Simulation summary

Task: estimate the r2SCAN+D3(BJ) result for ordered HfS1.5Se0.5 in Pm, No. 6 (-1.5% isotropic strain within the (100) plane).
Answer: ΔE vs. the undeformed cell 5.639 meV per atom and ⟨σ_∥⟩ (tension positive) -2.670 GPa